FeCo₄Cu₃ (Pmmm, no. 47), +2% biaxial strain in the (100) plane by DFT-PBEsol → DOS near EF (about ±0.2 eV) 0.992 states/eV per atom, spin polarization P close to the Fermi level -65.05 %, largest local magnetic moment (spin contribution) 2.601 Bohr magnetons, E_strain 4.702 meV/atom, mean in-plane stress σ∥ (positive = tensile) 3.003 GPa
IrCo₃Ni (Imm2, no. 44), +1% biaxial strain in the (010) plane by DFT-HSE06 → DOS near EF (about ±0.4 eV) 0.398 states/eV per atom, largest local magnetic moment (spin contribution) 2.164 Bohr magnetons